Computed values

the gas-phase dissociation NEtMe2 → NEtMe + CH3, parent molecule: ethyldimethylamine by ωB97M-V//ωB97X-D3(BJ) (remark: not checked against measurements) -> bond dissociation energy at 0 K 3.24 eV
NiAl(110) slab with one As atom substituted at the Ni site 0.2 Å below its Al/Ni-terminated surface, As relaxes off the site by rev-vdW-DF2 (remark: this method missed its lab check on pure metals) -> formation energy of substitutional As on the Ni site relative to AsH₃(g) − 3/2 H₂(g) and ferromagnetic Ni(s) -0.59 eV, energy of segregation from the corresponding site 4.2 Å deep to this site (negative if favorable) -2.46 eV
free-standing (101) slab of polar orthorhombic (Pca21) HfO₂ with 8 cation layers, polar axis c, with 1 × (3 O replaced by 2 N) on each face per 36 Å² cell, faces named by its polarization as cut by r2SCAN+rVV10 (remark: not checked against measurements; the film left that phase as it relaxed, and what it became depends on the search) -> cation interlayer relaxation Δd_7,8 vs. bulk (counted from the P+ surface) -18.7 %
interstitial O in the W(110) subsurface, 1.8 O atoms/nm², most stable site 2.15 to 4.3 Å deep by rev-vdW-DF2 -> greatest distance moved by a host atom 0.36 Å, energy cost of distorting the host lattice 1.61 eV
amorphous indium zinc oxide with an atomic In:Zn ratio of 5:1, H atom (of a hydroxyl; nearest O at 0.974 and 2.25 Å; its O has In at 2.10 Å (which has 5 O), In at 2.23 Å (5 O), In at 2.30 Å (5 O)) at interstitial H (charge -1; as a hydroxyl; nearest metals In at 2.4 Å, In at 2.7 Å, In at 2.7 Å, In at 2.7 Å and In at 2.8 Å) by LAK on r2SCAN geometries (remark: such values missed their lab check, which had only other elements; a learned potential made the glass; it may ionize in a larger cell; metals trap two of the electrons, and in HSE06 such forms are almost never as stable as charge +1) -> ²H QCC (C_Q) 0.269 MHz, quadrupolar asymmetry 0.04
wurtzite-structure GaN containing 8.33 at.% magnesium and 4.17 at.% niobium relative to total cations, stress-free, one quasi-random Ga42Mg4Nb2N48 cell, single domain by DFT-r2SCAN (remark: not checked against measurements) -> e33 piezoelectric coefficient 0.87 C/m2, e31 piezoelectric coefficient -0.40 C/m2, e15 piezoelectric coefficient -0.26 C/m2, clamped-film piezoelectric coefficient e31,f -0.64 C/m2
hydrogenated amorphous silicon carbide (SiC:H) with 42% H (modelled as Si40C44H60), reaction Si-CH3 + NH3 → Si-NH2 + CH4 of one molecule with one Si-CH3 bond, at one 1.89 Å bond picked as typical, with the attacked Si bonded to 4 C, and the leaving C to 3 H and 1 Si at angles of 104°, 109° and 122° to the bond, with the molecule beside it, before it reacts by r2SCAN+rVV10 (remark: the glass is a bond-switching model) -> partial charge of the attacked silicon from Bader analysis 2.79 e, Bader charge of the leaving carbon -0.70 e, net Bader charge on the reacting molecule's N -1.20 e, Bader charge q(H) of the transferred atom 0.40 e
amorphous Ga2O3, O atom (bonded to 3 Ga; 3.11 Å from the defect) at an O vacancy holding one H (charge +1; as H on metal; the missing O was bonded to 3 Ga; nearest metals Ga at 1.8 Å, Ga at 1.8 Å, Ga at 2.6 Å, Ga at 3.1 Å and Ga at 3.4 Å) by DFT-r2SCAN (remark: such values missed their lab check; a learned potential made the glass; the sign means little, as η is near 1) -> electric quadrupole coupling constant C_Q of the O-17 nucleus 6.14 MHz, quadrupolar asymmetry 0.97
monoclinic (P21/c) Hf0.5Zr0.5O2 with Y on 12.5% of the cation sites and compensating vacancies on 3.12% of the O sites, clamped to the polar phase's (001) plane at +2% biaxial strain, in its own lowest orientation, one quasi-random Hf14Zr14Y4O62 cell by r2SCAN+rVV10 -> cell volume divided by the number of cation sites 35.42 Å^3, half the trace of the in-plane stress tensor (tensile positive) 0.2 GPa
polar Pca2_1 Hf₀.₅Zr₀.₅O₂(111) slab between the (0001) faces of two ruthenium electrodes shorted together, 6 cation planes thick, ordered alloy, hcp Ru strained to fit the film, abrupt single-domain model, polarization counted from cubic fluorite, with 1/2 O removed for each outermost cation at its top interface by TASK on r2SCAN+rVV10 geometries (remark: not checked against measurements) -> average electron barrier of the two contacts, poled up minus poled down -0.15 eV
SrIrIn₄ (space group Pmma), r2SCAN structure, axes b < c < a by r2SCAN with spin–orbit coupling + Boltzmann transport with a constant relaxation time (remark: the same calculation in r2SCAN missed its lab check on Hall coefficients for a constant mean free path) -> low-field Hall coefficient R0 for H ∥ a at T = 295 K 10.7 ×10⁻¹⁰ m³/C, ordinary Hall coefficient for B ∥ b and ωcτ ≪ 1 at 295 K (RH < 0 for electrons) 14.5 ×10⁻¹⁰ m³/C, 295 K low-field ordinary Hall coefficient (B along c, electrons negative, holes positive) 7.01 ×10⁻¹⁰ m³/C, low-field ordinary Hall constant at 295 K, averaged over field directions (positive if hole-like) 10.7 ×10⁻¹⁰ m³/C
amorphous SiO2 with 1.4 free OH per nm², etch step (*O)2SiF2 + HCl(g) → (*O)SiClF2 + *OH (HCl breaking the Si-O back bond; once the site has reacted with 1 HF), at the Si that starts bonded to F at 1.58, F at 1.58, O at 1.59 and O at 1.60 Å, whose 1.60 Å bond breaks, 1.45 nm² cell by rev-vdW-DF2//r2SCAN+rVV10 (remark: not checked against measurements; one patch of a glass that a learned potential made; one site of one small amorphous model; the surface is metastable, as it has a lower form) -> adsorption energy E_ads before reaction (negative = exothermic) -0.30 eV, reaction energy ΔEr (product relative to isolated reactants) 0.20 eV, reaction energy E_rxn of product formation at the best site located, referenced to infinitely separated reactants -0.09 eV
Al(CH₃)Cl* dissociation into AlCl* and CH₃* on Mo(321) by rev-vdW-DF2 (remark: this method missed its lab check) -> activation barrier relative to the adsorbed reactant 0.20 eV
amorphous indium gallium zinc oxide with an atomic ratio of In:Ga:Zn = 1:1:4, Zn atom (bonded to 4 O; 3.90 Å from the defect) at interstitial H (charge -1; as a hydroxyl; nearest metals Zn at 2.2 Å, Zn at 2.7 Å, In at 2.7 Å, Zn at 2.7 Å and Zn at 2.8 Å) by LAK on r2SCAN geometries (remark: such values missed their lab check; a learned potential made the glass; it may ionize in a larger cell; metals trap two of the electrons, and in HSE06 such forms are almost never as stable as charge +1) -> ⁶⁷Zn NQCC (C_Q) -13.6 MHz
bare Cu(100) substrate, ordered monolayer of the phosphonic acid C2H7O3P (R-PO(OH)2 → RPO3H* + ½ H2, R = ethyl), 5.26 molecules per nm², 2 per cell by rev-vdW-DF2 (remark: not checked against measurements) -> substrate work function before coating 4.81 eV
gas-phase dissociative ionization e⁻ + InMe3(NH3) → InMe2(NH3)⁺ + CH3 + 2 e⁻ by r2SCAN-D4//ωB97X-D3(BJ) (remark: not checked against measurements) -> thermochemical threshold at 0 K 7.64 eV
the reactant complex of the gas-phase reaction MoOF4 + SiH(OSiH3)3 → MoO(Si(OSiH3)3)F3 + HF, singlet; second reactant: a molecular model of a hydride; surface modeled: silica by ωB97X-D3(BJ) -> ΔS(298 K, 1 bar) relative to separated reactants -176.4 J/(mol K), Mo–O distance for the extra bond between the two reactants 2.40 Å, Mayer bond order (MBO) of the additional Mo–O bond linking the reactants 0.22, overall charge on the first reactant's atoms by Hirshfeld (stockholder) partitioning -0.03 e
B2 CuBe, r2SCAN structure by r2SCAN + Boltzmann transport with a constant mean free path (remark: this method missed its lab check) -> nH(295 K) from the magnitude of the mean Hall coefficient 13.8 ×10²² cm⁻³, Hall mobility μH at 295 K per nanometer of mean free path 0.712 cm2/V·s
zinc-blende indium monophosphide (space group F-43m), fluorine at the phosphorus position (F_{P}), neutral, F relaxed off the site, like an interstitial beside a vacancy, 1e20 defects/cm³ by PBEsol (partly with r2SCAN force constants) + T-matrix and Boltzmann transport (remark: the same calculation in r2SCAN missed its lab check; rough, as an atom is too loosely held to be harmonic) -> κ_lat at 300 K with the defects modeled as pure mass disorder 49.9 W m⁻¹ K⁻¹, lattice thermal conductivity at 300 K with defect scattering from force-constant changes only 12.0 W m⁻¹ K⁻¹
surface reaction SiI₂OC(CH₃)(CHC(CH₃)(O))(ads) → SiIOC(CH₃)(CHC(CH₃)(O))(ads) + I(ads) on PtSi(011) with Si termination (b < a < c setting) by optB88-vdW//rev-vdW-DF2 (remark: the same calculation in rev-vdW-DF2 missed its lab check) -> activation barrier relative to the adsorbed reactant 0.18 eV
vapor-phase elimination of atomic H from IrH(CO)₄ to give Ir(CO)₄ by B2GP-PLYP-D3(BJ)//ωB97X-D3(BJ) (remark: not checked against measurements) -> bond dissociation energy at 0 K 3.13 eV
copper adatom on a single layer of InSe in vacuum, with no substrate by DFT-HSE06 -> ground-state charge for electron chemical potential at midgap 1 e, maximum stable charge state 1 e, lower end of the range of stable charges -1 e
Ba-doped polar orthorhombic ZrO₂ (Pca2₁) with Ba on 3.12% of cation sites and charge-compensating vacancies on 1.56% of O sites, (111) film at +1% biaxial strain, one quasi-random Zr31BaO63 cell, lowest unconstrained path found for polarization reversal in 32 formula units by HSE06 on r2SCAN+rVV10 geometries (remark: not checked against measurements) -> ΔEsw (switching barrier) 40.0 meV per formula unit
amorphous indium zinc oxide with an atomic In:Zn ratio of 2:1, O atom (bonded to 4 In; 2.46 Å from the defect) at interstitial H (charge -1; as H on metal; nearest metals In at 1.9 Å, In at 1.9 Å, In at 3.0 Å, In at 3.1 Å and In at 3.4 Å) by LAK on r2SCAN geometries (remark: such values missed their lab check; a learned potential made the glass; the structure isn't a minimum in HSE06; usually not the lowest form at this charge) -> electric quadrupole coupling constant C_Q of the O-17 nucleus -1.88 MHz